First-principles data

- Al3S2 in R-3m: PBEsol min. optical phonon freq. at Γ (imag. as negative) 96.80 cm^-1
- PtCu8 in I4/mmm, no. 139: EAM (force field) min. optical phonon freq. at Γ (imag. as negative) 114.2 cm^-1
- HfPtGe in P-62m, no. 189: PET-MAD-S 1.6 (machine-learned potential) min. optical phonon freq. at Γ (imag. as negative) 43.16 cm^-1
- Ta4VB6 in Cmmm: PET-MAD-S 1.6 (machine-learned potential) min. optical phonon freq. at Γ (imag. as negative) 103.6 cm^-1
- CmCl3 in P6_3/m, no. 176, [11-20]–[1-100] shear strain: +2.4%: PBEsol min. optical phonon freq. at Γ (imag. as negative) 65.06 cm^-1
- MoTlCl6 in Fm-3m: WC min. optical phonon freq. at Γ (imag. as negative) -34.78 cm^-1
- RbInBiH in R3m, no. 160: PET-OMAD-S (machine-learned potential) min. optical phonon freq. at Γ (imag. as negative) 54.30 cm^-1
- CsAgCdS2 in I-4m2, no. 119: SevenNet-0 (machine-learned potential) min. optical phonon freq. at Γ (imag. as negative) 34.98 cm^-1
- AuCu4In in Cmmm, no. 65: PBEsol min. optical phonon freq. at Γ (imag. as negative) -34.51 cm^-1
- Mg2Ga2S2Se3 in P-3m1: rev-vdW-DF2 min. optical phonon freq. at Γ (imag. as negative) 30.96 cm^-1
- ordered Mg1.5Cd0.5Hf2Pd3 in Pm, no. 6: PET-OMat-S (machine-learned potential) min. optical phonon freq. at Γ (imag. as negative) 56.96 cm^-1
- NiAu2In2 in P-3m1, no. 164: PET-OMat-S (machine-learned potential) min. optical phonon freq. at Γ (imag. as negative) 43.72 cm^-1